Computed values

(1 3 1) monoclinic CrMg5S6 surface (C2/m, no. 12), CrMg5S6-terminated, with CrMg5S6 beneath / DFT (r2SCAN) / azimuthally averaged tensile surface stress 1.8 N/m
cubic Ag3NbS4 (P-43m, no. 215), N(S) defect / r2SCAN+rVV10 with HSE06 band edges (remark: further charges may be stable) / number of unpaired electrons per defect of charge +1 2 / number of unpaired electrons per defect of charge 0 1 / number of unpaired electrons per defect of charge -1 0.00